{"compound": "ZrFeOs2B2", "space_group": "Cmmm", "method": "HSE06", "remark": "doubtful: it includes the strain energy of another functional's geometry", "energy of mixing from ZrFe3B2 and ZrOs3B2 in the P6/mmm structure [meV/atom]": -134.9}